{"formula": "(101)-oriented Ag₄PdZn₅ surface", "sg": "P4/mmm, No. 123", "case": "9.1 Å thick", "xc": "HSE12s", "remark": "doubtful: it includes the strain energy of another functional's geometry", "surface energy per unit area [J/m²]": 1.14}
{"formula": "(010)-oriented Cl₃FK₂V surface", "sg": "Immm, No. 71", "case": "12.2 Å thick", "xc": "DFT-PBEsol", "remark": "not the ground state", "surface energy per unit area [J/m²]": 0.29}
{"formula": "CdAs₂ (cadmium diarsenide)", "sg": "P4₁2₁2, No. 92", "case": "(001) face, 15.4 Å thick", "xc": "DFT (LDA)", "remark": "doubtful: it includes the strain energy of another functional's geometry", "surface energy per unit area [J/m²]": 0.40}
{"formula": "(100)-oriented Ag₃Pt surface", "sg": "I4/mmm, No. 139", "case": "6.1 Å thick", "xc": "MACE-MPA-0 (machine-learned potential)", "surface energy per unit area [J/m²]": 1.03}
{"formula": "(010)-oriented Co₆FeGa₃ surface", "sg": "P2₁/m, No. 11", "case": "6.0 Å thick", "xc": "DFT-PBEsol", "surface energy per unit area [J/m²]": 2.02}
{"formula": "(110)-oriented AuPt₅ surface", "sg": "P4/mmm, No. 123", "case": "5.9 Å thick", "xc": "DFT-r2SCAN", "surface energy per unit area [J/m²]": 1.90}
{"formula": "RhCo3", "sg": "P4/mmm", "case": "(110) surface, 3.6 Å film", "xc": "DFT (LDA)", "remark": "doubtful: it includes the strain energy of another functional's geometry", "surface energy per unit area [J/m²]": 3.23}
{"formula": "(110)-oriented Cu₂Y₃ surface", "sg": "Cmmm, No. 65", "case": "8.5 Å thick", "xc": "DFT-PBEsol", "surface energy per unit area [J/m²]": 1.28}
{"formula": "U2Pt2In", "sg": "P42/mnm", "case": "(100) surface, 14.8 Å film", "xc": "DFT (LDA)", "remark": "doubtful: it includes the strain energy of another functional's geometry", "surface energy per unit area [J/m²]": 1.83}
{"formula": "SrO (strontium monoxide)", "sg": "P6₃/mmc, No. 194", "case": "(10-11) face, 14.9 Å thick", "xc": "DFT-HSE06", "surface energy per unit area [J/m²]": 0.98}
{"formula": "(110)-oriented Ca₃Mg₄Sc surface", "sg": "P4/mmm, No. 123", "case": "8.0 Å thick", "xc": "DFT-r2SCAN", "surface energy per unit area [J/m²]": 0.73}
{"formula": "(010)-oriented CuLaO₃ surface", "sg": "Ama2, No. 40", "case": "6.3 Å thick", "xc": "DFT-r2SCAN", "surface energy per unit area [J/m²]": 1.05}
{"formula": "(0001)-oriented Ag₈Cu surface", "sg": "P-31m, No. 162", "case": "20.8 Å thick", "xc": "DFT (LDA)", "remark": "doubtful: it includes the strain energy of another functional's geometry", "surface energy per unit area [J/m²]": 1.11}
{"formula": "Mg2CdTe3", "sg": "Cc", "case": "(010) surface, 6.8 Å film", "xc": "HISS", "remark": "doubtful: it includes the strain energy of another functional's geometry", "surface energy per unit area [J/m²]": 0.35}
{"formula": "AmP", "sg": "Fm-3m", "case": "(001) surface, 14.0 Å film", "xc": "MS-B86bl", "remark": "doubtful: it includes the strain energy of another functional's geometry", "surface energy per unit area [J/m²]": 0.75}
{"formula": "(010)-oriented Bi₃Ni surface", "sg": "Pnma, No. 62", "case": "4.1 Å thick", "xc": "DFT-PBEsol", "surface energy per unit area [J/m²]": 0.59}
{"formula": "(110)-oriented AuGaZr surface", "sg": "Pnma, No. 62", "case": "3.4 Å thick", "xc": "DFT-r2SCAN", "surface energy per unit area [J/m²]": 1.62}
{"formula": "(110)-oriented AgIn₄Mg₅ surface", "sg": "P4/mmm, No. 123", "case": "6.9 Å thick", "xc": "DFT-r2SCAN", "surface energy per unit area [J/m²]": 0.70}
{"formula": "(100)-oriented CaGa₂In₂ surface", "sg": "I4/mmm, No. 139", "case": "4.6 Å thick", "xc": "HISS", "remark": "doubtful: it includes the strain energy of another functional's geometry", "surface energy per unit area [J/m²]": 0.63}
{"formula": "(100)-oriented CdMg₂S₂Se surface", "sg": "Cmc2₁, No. 36", "case": "18.5 Å thick", "xc": "MACE-MPA-0+D3(BJ) (machine-learned potential)", "surface energy per unit area [J/m²]": 0.71}
{"formula": "(110)-oriented NiTi₄Zn surface", "sg": "P4/mmm, No. 123", "case": "8.4 Å thick", "xc": "WC", "remark": "doubtful: it includes the strain energy of another functional's geometry", "surface energy per unit area [J/m²]": 2.26}
{"formula": "(100)-oriented CuScY surface", "sg": "P4/nmm, No. 129", "case": "11.1 Å thick", "xc": "r2SCAN+SOC", "remark": "doubtful: it includes the strain energy of another functional's geometry", "surface energy per unit area [J/m²]": 1.27}
{"formula": "(010)-oriented AlGaN₂ surface", "sg": "Cm, No. 8", "case": "7.9 Å thick", "xc": "rev-vdW-DF2", "remark": "doubtful: it includes the strain energy of another functional's geometry", "surface energy per unit area [J/m²]": 2.25}
{"formula": "(11-20)-oriented AuHf₄N₂Sn surface", "sg": "P-6m2, No. 187", "case": "6.5 Å thick", "xc": "DFT-HSE06", "remark": "doubtful: it includes the strain energy of another functional's geometry", "surface energy per unit area [J/m²]": 1.77}
{"formula": "(100)-oriented BaBiHMg surface", "sg": "P4/nmm, No. 129", "case": "7.1 Å thick", "xc": "DFT-HSE06", "surface energy per unit area [J/m²]": 0.61}
{"formula": "(110)-oriented Ba₂Se₃ surface", "sg": "I4₁md, No. 109", "case": "6.4 Å thick", "xc": "PET-MAD-S 1.6+D3(BJ) (machine-learned potential)", "surface energy per unit area [J/m²]": 0.61}
{"formula": "(100)-oriented Ni₅Ta surface", "sg": "Cmmm, No. 65", "case": "7.2 Å thick", "xc": "EAM (force field)", "surface energy per unit area [J/m²]": 2.01}
{"formula": "(001)-oriented AlMnSi surface", "sg": "P4/nmm, No. 129", "case": "22.8 Å thick", "xc": "DFT-HSE06", "remark": "doubtful: it includes the strain energy of another functional's geometry", "surface energy per unit area [J/m²]": 1.34}
{"formula": "(100)-oriented F₆SrTe surface", "sg": "C2/m, No. 12", "case": "8.9 Å thick", "xc": "DFT (LDA)", "remark": "doubtful: it includes the strain energy of another functional's geometry", "surface energy per unit area [J/m²]": 0.22}
{"formula": "(110)-oriented RhSc₂Zn surface", "sg": "P4/mmm, No. 123", "case": "4.6 Å thick", "xc": "DFT-r2SCAN", "surface energy per unit area [J/m²]": 1.37}
{"formula": "(111)-oriented CIn₂Ni₆ surface", "sg": "Fm-3m, No. 225", "case": "8.6 Å thick", "xc": "DFT-PBEsol", "surface energy per unit area [J/m²]": 1.53}
{"formula": "(100)-oriented InLaMg₂Si surface", "sg": "I4mm, No. 107", "case": "4.4 Å thick", "xc": "AM05", "remark": "doubtful: it includes the strain energy of another functional's geometry", "surface energy per unit area [J/m²]": 1.06}